[HSE06 on r2SCAN geometries] amorphous In-Ga oxide (In:Ga = 1:5), O atom (bonded to 1 In and 2 Ga; 3.24 Å from the defect) at interstitial H (charge -1; as a hydroxyl; nearest metals Ga at 2.4 Å, Ga at 2.5 Å, In at 2.6 Å, Ga at 3.0 Å and Ga at 3.1 Å) (remark: such values missed their lab check; a learned potential made the glass; metals trap two of the electrons, and in HSE06 such forms are almost never as stable as charge +1): ¹⁷O quadrupolar coupling constant C_Q = 5.56 MHz
[r2SCAN] diamond-cubic Ge, pair made of a vacancy and a substitutional C dopant (V_Ge–C_Ge), lowest-energy configuration for each charge state (remark: the spin is unsure): (−/0) level relative to the valence band maximum = 0.04 eV, pressure coefficient of the (0/-1) transition level relative to the valence band maximum = 0 meV/GPa, pressure coefficient of the energy separation from the (0/-1) level up to the CBM = 47 meV/GPa
[rev-vdW-DF2] substitutional palladium impurity on a host site 2.3 Å below the stepped (321) face of molybdenum: z(Pd) − z(top atoms of clean surface) = -2.42 Å, shift of Pd from its lattice site = 0.10 Å, d_min(Pd–Mo) = 2.71 Å, QTAIM charge of Pd = -0.73 e, greatest distance moved by a host atom = 0.16 Å
[PBEsol on HSE06 geometries] ordered Hf₀.₅Zr₀.₅O₂ in #7, pair made of a H interstitial defect and a W substitutional on Hf (Hᵢ–W_Hf), polar orthorhombic phase, Hf and Zr in alternate (001) planes, charge 0, spin 1/2, about C1 symmetry, nucleus: H with 1 W at 1.65 Å and 1 Zr at 2.39 Å, part of the defect, 1.65 Å from the atom with the most spin: ¹H Fermi contact coupling = -35.9 MHz, ¹H dipolar hyperfine coupling T (A∥ = a_iso + 2T) = 8.53 MHz, spin density integrated over the atom's Voronoi cell = -0.005 electrons
[HSE06] β-Ga₂O₃, pair made of a Ga-site vacancy and a Mg substitutional on Ga (V_Ga–Mg_Ga), occupying the Ga(4 O, mean 1.84 Å) and Ga(6 O, mean 2.00 Å) sites, net magnetization 1 μB in charge state +1 and 2 μB in charge state 0, metastable configuration in charge states +1 and 0 (remark: the same atoms are lower as another defect; may be a broken-symmetry spin state; one charge is never the lowest (negative U); the pair isn't bound at some charges; the carrier's state changes on the way, so the curve is extrapolated; the carrier changes its orbital on the way; such barriers missed their lab check, and real ones can be far lower): Marcus activation energy for electron capture by the defect in charge state +1 = 0.91 eV
[r2SCAN ΔSCF on r2SCAN+rVV10 geometries] amorphous HfO₂ with 6.7 OH groups/nm², C atom (bonded to 3 H and F) of intact adsorbed CH3F, coverage = 0.84/nm2 (remark: not checked against measurements; one small patch, and a learned potential made the glass; less sure, as electrons probably drifted into a level that the hole pulls down): C 1s BE shift from the gas-phase CH₃F value for C with bonds to 3 H and F = -1.13 eV, final-state (screening) contribution to the C 1s core-level shift relative to C bonded to 3 H and F in gaseous CH₃F = -1.66 eV
[r2SCAN] amorphous In-Ga oxide (In:Ga = 2:1), O atom (bonded to 3 In and 1 Ga; 3.90 Å from the defect) at interstitial H (charge -1; as a hydroxyl; nearest metals In at 2.6 Å, In at 2.6 Å, In at 2.8 Å, In at 2.9 Å and In at 3.3 Å) (remark: such values missed their lab check; a learned potential made the glass; metals trap two of the electrons, and in HSE06 such forms are almost never as stable as charge +1): ¹⁷O quadrupolar coupling constant C_Q = -0.95 MHz, EFG tensor asymmetry = 0.49
[RPBE on rescaled r2SCAN geometries] IrSi in #62, V_Ir–F complex, F adjacent to 1 Si and 1 Ir, including the cost of creating the vacancy, HF as F source with H₂ as by-product, elemental reservoir for the removed Ir (remark: not checked against measurements): E_sol (no ZPE) = 2.98 eV, ΔE_sol (with r2SCAN ZPE correction) = 2.94 eV
[harmonic transition-state theory on RPBE//rev-vdW-DF2] the reaction BH2OC(CF3)(CHC(CF3)(O))* → BHOC(CF3)(CHC(CF3)(O))* + H* on Ir(100): common logarithm of the rate constant of the back reaction in s⁻¹ per site, at 300 °C and unit coverages = -0.5, base-10 logarithm of the reactive sticking coefficient at 300 °C = -9.0
[HSE06] sapphire (Al₂O₃), Be substitutional on Al (Be_Al), charge +1, spin 1, about C1 symmetry, nucleus: O with 4 Al at 1.88 to 2.02 Å, 2.45 Å from the atom with the most spin: atomic p spin population ρp (PAW sphere) = 0.130 electrons
[r2SCAN+rVV10] isolated Sc atom on substrate-free 1T-ZrS₂ single layer with a cross-layer S vacancy pair on nearest-neighbour top and bottom sites, adsorbed state, relaxed: atoms-in-molecules (AIM) charge on Sc = 1.41 e, Hirshfeld magnetic moment of Sc = 0.01 μ_B, total magnetisation = 1 μ_B, shortest Sc-S distance = 2.39 Å, shortest Sc-Zr distance = 3.00 Å
[r2SCAN+rVV10//rev-vdW-DF2] reaction TaCp(CO)3* → Ta(CO)3* + (Cp)* on N-terminated ε-TaN(10-11) (remark: this method puts whole depositions too far uphill): reaction energy at infinite separation of the adsorbed species = -0.28 eV
[ωB97M-V//r2SCAN+rVV10] clean Y₂O₃(111) surface of the bixbyite phase, ligand transfer O* + Hacnac → O-H* + acnac* (acnac = 4-iminopent-2-en-2-olate), which hands acnac to a top Y atom (originally bonded to 5 O), 1.94 nm² surface cell (remark: not checked against measurements; the ligand ends on another atom): intrinsic activation energy (relative to the adsorbed reactant) = 0.14 eV, energy of the TS referenced to the separated reactants = -1.85 eV, reverse reaction barrier = 0.78 eV, overall activation barrier (maximum energy increase from any state to a subsequent one) = 0.14 eV
[PBEsol on r2SCAN geometries] Nb₂N in #162, Zn substitutional on Nb (Zn_Nb), chemical-potential range limited by precipitation of the pure elements or by vacancies forming spontaneously, without other compounds as competing phases (remark: not checked against measurements): solution energy of Zn under Nb-rich conditions, relative to bulk Zn = 2.37 eV, solution energy of Zn under N-rich conditions, relative to bulk Zn = 0.77 eV
[DD-PBE0 on HSE06 geometries] m-ZrO₂, Co substitutional on Zr (Co_Zr), charge -2, spin 3/2, about C1 symmetry, nucleus: O with 2 Zr at 1.97 to 2.09 Å and 1 Co at 2.06 Å, 2.06 Å from the atom with the most spin: a_iso(¹⁷O) = -12.8 MHz, uniaxial hyperfine constant b of the oxygen-17 nucleus (A∥ = a + 2b) = -2.38 MHz, oxygen-17 quadrupole coupling constant (QCC) = 0.55 MHz, spin density integrated over the atom's Voronoi cell = 0.043 electrons
[LAK on r2SCAN geometries] amorphous Ga-Zn oxide (Ga:Zn = 1:1), Zn atom (bonded to 4 O at 1.94 to 2.02 Å), defect-free, quenched sample 8 (remark: such values missed their lab check; a learned potential made the glass): ⁶⁷Zn quadrupolar coupling constant C_Q = -13.2 MHz